Calculations on the reaction of Al(C2H5)3 with CH3SH to form Al(C2H5)2(CH3S) and C2H6 in the gas phase with transition-state theory with Eckart tunneling on r2SCAN-D4//ωB97X-D3(BJ) (remark: the same calculation in ωB97M-V missed its lab check on rates) yield a log₁₀[k∞(100 °C)/(cm³ molec⁻¹ s⁻¹)] of -13.0, a log₁₀[k∞(200 °C)/(cm³ molec⁻¹ s⁻¹)] of -13.4, a log₁₀[k∞(300 °C)/(cm³ molec⁻¹ s⁻¹)] of -13.6 and a log₁₀[k∞(400 °C)/(cm³ molec⁻¹ s⁻¹)] of -13.7.
Calculations on the reaction of Ga(CH3)3 with PH3 to form Ga(CH3)2(PH2) and CH4 in the gas phase with transition-state theory with Eckart tunneling on PW6B95-D3(BJ)//ωB97X-D3(BJ) (remark: the same calculation in ωB97M-V missed its lab check on rates) yield a log₁₀[k∞(100 °C)/(cm³ molec⁻¹ s⁻¹)] of -28.0, a log₁₀[k∞(200 °C)/(cm³ molec⁻¹ s⁻¹)] of -25.0, a log₁₀[k∞(300 °C)/(cm³ molec⁻¹ s⁻¹)] of -22.9 and a log₁₀[k∞(400 °C)/(cm³ molec⁻¹ s⁻¹)] of -21.4.